Q: What does r2SCAN give for a Ga atom (bonded to 4 O; 3.52 Å from the defect) at an O vacancy (charge 0; the missing O was bonded to 1 In and 2 Ga; nearest metals Ga at 1.6 Å, In at 1.7 Å, Ga at 2.5 Å, Zn at 3.0 Å and Ga at 3.5 Å) in amorphous InGaZnO4 with a low mass density of 5.53 g cm⁻³ (remark: such values missed their lab check; a learned potential made the glass)?
A: The C_Q(⁷¹Ga) is 11.8 MHz and the EFG asymmetry parameter η is 0.83.